First-principles data

Task: estimate the r²SCAN+rVV10 result for P21/m TiS3(001) on Pbcn MgNb2O6(010).
Answer: work of separation W_sep 0.315 J m⁻², shortest film–substrate distance 3.00 angstrom and interfacial dipole energy -0.503 eV

Q: What does r²SCAN+rVV10 give for rhombohedral NiS(11-20) on top of rhombohedral CuAlO₂(01-12) (remark: this method failed a lab check: work of separation)?
A: The work of separation W_sep is 0.628 J m⁻².

Q: What does r²SCAN+rVV10 give for Fm-3m YB12(110) on Fm-3m SrO(100), fit 2 (remark: this method failed a lab check: work of separation)?
A: The work of separation W_sep is 1.48 J m⁻².

Task: estimate the r²SCAN+rVV10 result for cubic LiI(100) on top of cubic ScNiBi(100), fit 3.
Answer: work of separation W_sep 1.00 J m⁻², shortest film–substrate distance 2.69 angstrom and interfacial dipole energy -1.07 eV

Q: What does r²SCAN+rVV10 give for cubic PbTe(100) on top of eulytite-type Bi₄Ge₃O₁₂(100)?
A: The work of separation W_sep is 0.751 J m⁻², the shortest film–substrate distance is 2.29 angstrom and the interfacial dipole energy is -1.02 eV.

Task: estimate the r²SCAN+rVV10 result for cubic CuCl(110) on top of tetragonal CuGaS₂(110).
Answer: work of separation W_sep 0.802 J m⁻², shortest film–substrate distance 2.17 angstrom and interfacial dipole energy -0.143 eV

Task: estimate the r²SCAN+rVV10 result for cubic SrTiO₃(110) on top of rhombohedral LaAlO₃(10-14).
Answer: work of separation W_sep 3.52 J m⁻², shortest film–substrate distance 1.89 angstrom and interfacial dipole energy 0.0953 eV

Q: What does r²SCAN+rVV10 give for Fm-3m Xe(111) on P63/mmc BN(0001)?
A: The work of separation W_sep is 0.192 J m⁻², the shortest film–substrate distance is 3.95 angstrom and the interfacial dipole energy is 0.0582 eV.

Q: What does r²SCAN+rVV10 give for rock-salt MgO(100) on top of cubic SrZrO₃(110), fit 2?
A: The work of separation W_sep is 0.785 J m⁻², the shortest film–substrate distance is 2.01 angstrom and the interfacial dipole energy is -0.151 eV.

Q: What does r²SCAN+rVV10 give for trigonal SnS₂(0001) on top of hexagonal perovskite Ba₅Ta₄O₁₅(0001)?
A: The work of separation W_sep is 0.279 J m⁻², the shortest film–substrate distance is 3.27 angstrom and the interfacial dipole energy is 0.458 eV.

Q: What does r²SCAN+rVV10 give for rhombohedral PdCoO₂(0001) on top of hexagonal Ti₂InN(0001), fit 3?
A: The work of separation W_sep is 6.43 J m⁻², the shortest film–substrate distance is 2.34 angstrom and the V_CPD is -0.0485 eV.

Task: estimate the r²SCAN+rVV10 result for rutile RuO₂(110) on top of orthorhombic CaAg(010).
Answer: work of separation W_sep 3.20 J m⁻², shortest film–substrate distance 2.16 angstrom and V_CPD 2.74 eV